Calculated properties

Li2Nb2Fe3CoP4 (P-42m)
functional: DFT-r2SCAN
magnetic moment: 0.00 μB/atom

trigonal FeGaAlRhO6 (#156)
functional: r²SCAN+U
magnetic moment: 0.00 μB/atom